gas-phase reaction Mg(OiPr)2 + NH3 → Mg(NH2)(OiPr) + iPrOH by PBE0-D3(BJ) (remark: not checked against measurements; the saddle lies below the separated products; the reactants first form a complex; the barrier from the reactants' complex may be much higher) -> enthalpy of activation at 298 K (one step, relative to separated reactants) -46.1 kJ mol⁻¹, activation entropy ΔS‡ at 298 K and 1 bar, elementary step, referenced to the isolated reactants -155 J/(mol K)
the gas-phase reaction GeCl3(NHEt) → GeCl3(NH2) + C2H4 by r²SCAN-D4//PBE0-D3(BJ) (remark: not checked against measurements) -> enthalpy of activation, ΔH‡, at T = 298 K for one step 273.4 kJ mol⁻¹